SrUON2 (space group Imma)
functional: r²SCAN
magnetic moment per atom: 0.00 μB per atom

Tl3CuO2 (space group C2/c)
functional: r²SCAN
volume: 21.9 Å^3/atom

Li4CuCl5 (space group C2/c)
functional: r2SCAN+rVV10
vertical energy spacing from the valence band edge to the next band below: 0.61 eV
minimum interband spacing to the next-higher band over near-edge electron states: 1.77 eV
minimum energy spacing between the highest and second-highest valence bands near the band edge: 0.51 eV
energy separation between the CBM and the opposite-spin conduction band edge: 0.00 eV
abs(E_v↑ − E_v↓): 0.00 eV

Cr2SnS4 (space group P2/m)
functional: r2SCAN+rVV10
volume: 20.0 Å^3/atom

gamma-PdCl2, temperature: 300, bands: hse06, doping: 19
functional: Boltzmann transport at a constant relaxation time (r2SCAN's bands fitted to HSE06's, with spin-orbit coupling)
thermopower at n = 10¹⁹ cm⁻³ and T = 300 K within the constant scattering time approximation: -328 μV K⁻¹
conductivity effective mass m*_c for 10¹⁹ cm⁻³ n-type doping at 300 K: 0.75 m₀
n-type complexity factor N_v*K* at 300 K and n = 10¹⁹ cm⁻³: 2.2
(S²σ)_max for electron doping (CRTA, τ = 10 fs, T = 300 K): 8.0 μW/(cm K²)
n-type PF_max (best axis, 300 K, τ = 10 fs): 12.9 μW/(cm K²)
peak σS² along the most favorable axis relative to σS² along the least favorable axis at equal n-type doping (300 K): 3.0

TaTc2Be (space group Fm-3m)
functional: time-dependent LDA
main peak position of the TDDFT energy-loss function: 24.7 eV

CaMn2AsP (space group P2_1/m)
functional: r2SCAN+rVV10
volume: 20.2 Å^3/atom

NaInS2 (space group R-3m)
functional: HSE06
calculated smallest direct band-gap energy E_g,dir: 3.05 eV
crystal density: 4.00 g/cm³
energy relative to competing phases: -58 meV atom⁻¹

B4P4N4Se3 (space group C2/m)
functional: r²SCAN
calculated Kane parameter E_p for the transition across the lowest direct bandgap: 0.00 eV

BaBi2Sb (space group P4/mmm)
functional: r2SCAN+rVV10
flat-surface solar absorptance: 24 %
localized surface plasmon resonance quality factor −ε_1/ε_2 at 532 nm: 1.16
optical reflectivity at a wavelength of 532 nm: 71 %
T_vis (daylight, 10 nm thick film): 30 %
absolute reflectance anisotropy between polarizations at 532 nm: 3 points

Ta2Ni2Ru (space group I4/mmm)
functional: r²SCAN
transport spin polarization (negative if minority spins dominate): 0.0 %
smallest principal value of the plasma frequency tensor: 1.67 eV
highest Drude plasma frequency along any direction: 3.46 eV
ρλ: 16.2 10⁻¹⁶ Ω m²
resistivity × electron MFP, best axis: 11.8 10⁻¹⁶ Ω m²
ρλ figure of merit along the least favorable axis: 66.0 10⁻¹⁶ Ω m²

PrB2C2 (space group P4/mbm)
functional: r2SCAN+rVV10
crystal density: 5.51 g/cm³
energy relative to competing phases: -105 meV atom⁻¹
N(E_F): 0.19 per eV per atom

Li3Pt2Bi2 (space group R3m)
functional: r2SCAN+rVV10
energy width of the hyperbolic regime: 0.00 eV
C* (CIE L*C*h): 38
L*: 76
a*: 13
b* value: 36
smallest eigenvalue of the plasma frequency tensor: 5.35 eV

LiPdCuBe (space group P4/nmm)
functional: r²SCAN
r2SCAN resistivity of a square wire of width 8 nm at 300 K: 15.8 uOhm cm

ZrCl4 (space group P2/c)
functional: r2SCAN, of the electrons alone, at long wavelengths
birefringence: 0.115
refractive index: 1.808

Ra2H3Br (space group P-3m1)
functional: HSE06
calculated smallest direct band-gap energy E_g,dir: 3.51 eV